Calculated properties

We ran ωB97X-D3(BJ) on the gas-phase silylation Co(Me-amd)2 + SiH4 → Co(Me-amd)(SiH3) + HMe-amd (HMe-amd: N,N'-dimethylacetamidine, Me-amd: N,N'-dimethylacetamidinate) and found that its Co-Si bond length in the first product (bond formed by the reaction) is 2.41 angstrom, its Co-Si Mayer BO (bond formed, product 1) is 0.93, its first product's Hirshfeld charge on cobalt is 0.36 e, its newly formed H–N bond distance in product 2 is 1.00 angstrom and its MBO(H–N) for the new bond in the second product is 0.97.